HgCdMg3SSe4 (No. 6), +2.4% biaxial strain in the (001) plane, other dimensions held | HSE06@PBE | calculated lowest direct bandgap: 1.444 eV
Nb5Ta3N8 (No. 156), -1.6% biaxial strain in the (0001) plane | PBEsol | atomic volume: 10 Å³/atom